Calculated properties

Y2NiRhAl [Imm2] by r2SCAN => width of hyperbolic range 0.00 eV, mean interband ε2 from 800 to 2500 nm 32
Ca3Fe2Si4O14 [C2/c, No. 15] by r²SCAN+U => bulk modulus 103 GPa
PbScO(AsO4) [C2/c, No. 15] by r²SCAN shifted to the HSE06 gap => onset of direct absorption at 1 per μm 4.85 eV, computed onset above band gap 0.27 eV, onset of direct absorption at 10 per μm 5.10 eV, direct absorption at 589 nm 0.00 per μm, efficiency of an ideal solar cell 0.5 μm thick by direct absorption 0.0 %
Sc2CoRu5B2 [P4/mbm, No. 127] by r2SCAN => electrons per atom (filled shells, Sc 3d) 1.8, band centre from the Fermi level (filled shells, Sc 3d) -2.29 eV, electrons per atom (filled shells, Co 3d) 7.5, band centre from the Fermi level (filled shells, Co 3d) -3.40 eV, electrons per atom (filled shells, Ru 4d) 7.3, band centre from the Fermi level (filled shells, Ru 4d) -2.54 eV
K2RuO3(OH)2 [P212121, No. 19] by HSE06 => sizes of the largest moments within atomic spheres (Ru) 0.82 μB, sizes of the largest moments within atomic spheres (O) 0.20 μB
Ce6CrSi2S14 [P1, No. 1] by r2SCAN => magnetic moment 0.43 μB/atom
MgIr7 [Fm-3m, No. 225] by r2SCAN (remark: metallic, and in good metals electrons carry most of the heat) => bulk over shear modulus 1.73, longitudinal sound speed 5.35 km/s, transverse sound speed 3.05 km/s, mean sound speed 3.39 km/s, Debye temperature 417 K, minimum lattice thermal conductivity 1.1 W/(m K)
LaPt3Al2 [P6/mmm] by r2SCAN => permittivity at 633 nm (ε1) -3.4, permittivity at 633 nm (ε2) 11